Computed values

Task: estimate the WC result for a neutral Au-on-Al antisite in HfAuAl (F-43m) (48-atom cell, from the pure elements) (remark: doubtful: it includes the strain energy of another functional's geometry).
Answer: formation energy 1.4 eV

Q: What does r²SCAN give for a neutral missing S atom (v$_{S}$) (site 5 of 8) in Cd4 Mg1 S8 Zn3 (Pm, No. 6) (32-atom supercell, elemental reference states)?
A: The formation energy is 2.8 eV.